First-principles data

uncovered (111) face of iridium, Cl atom (in BCl2; bonded to B, and to Ir of the surface) of reacted BCl3 (split into BCl2 (on Ir) and Cl (on Ir)), coverage = 0.98/nm2 | r²SCAN ΔSCF on r²SCAN+rVV10 geometries (remark: its lab check passed, but had no case like this; other products may be lower) | BE(Cl 2p3/2) relative to the Fermi edge with single-line experimental calibration: 199.16 eV